Simulation summary

1. CsPbPO<sub>4</sub> (space group Pnma): r2SCAN meta-GGA electric field gradient V<sub>zz</sub> at Cs 5.67 ×10²¹ V/m², Cs-site field-gradient asymmetry parameter 0.29, absolute value of the nuclear quadrupole coupling constant of cesium 0.470 MHz, highest nuclear quadrupole resonance frequency of cesium 0.100 MHz, electric field gradient V<sub>zz</sub> at Pb -16.7 ×10²¹ V/m², Pb-site field-gradient asymmetry parameter 0.29